PBEsol on r2SCAN+rVV10 geometries run on vacuum-separated ZrO2 (001) slab containing 6 cation planes and constructed from the tetragonal structure (space group P42/nmc), reference cell for hkl: 3.6 × 3.6 × 5.2 Å, adsorbate loading per face: 2 NH3 per 26 Å² (remark: not checked against measurements; the bare film is only metastable; it may have no barrier to the lower form; only metastable) finished: ΔE_ads per NH3 vs. the bare slab (exothermic if negative) = -0.808 eV
LDA on r2SCAN+rVV10 geometries run on a free-standing (101) film of 5 cation layers cut from tetragonal (P42/nmc) Hf0.5Zr0.5O2, indexed on a 3.6 × 3.6 × 5.2 Å cell, Hf and Zr in alternate planes, with 2 × (O replaced by 2 F) on each face per 45 Å² cell (remark: not checked against measurements; the bare film is only metastable) finished: substitution energy per O replaced with 2 F, relative to the clean slab, with HF as reactant and H2O as by-product (negative if exothermic) = -2.204 eV